First-principles data

Hg2SeTe (P-4m2), chlorine substituting for tellurium (Cl_{Te}), 12.5% Cl doping
functional: HSE
calculated occupied-unoccupied gap: 0.000 eV

vesignieite (BaH2Cu3V2O10) (C2/m)
functional: TPSSh
remark: not the ground state
calculated occupied-unoccupied gap: 1.659 eV
largest atomic spin magnetic moment: 0.719 Bohr magnetons